* Cs<sub>2</sub>SiSe<sub>3</sub> (space group C2/m): r2SCAN+rVV10 hole mass (along b) 2.5 m_e, hole mass (at 11° from a) 2.9 m_e, hole mass (at 11° from the normal to the ab plane) 3.7 m_e